HfTiCu3 in P21/m, #11, (2+2) SL | GGA-PBEsol | avg. distance from Ti to its 10 NNs 2.711 Å | avg. distance from Hf to its 10 NNs 2.772 Å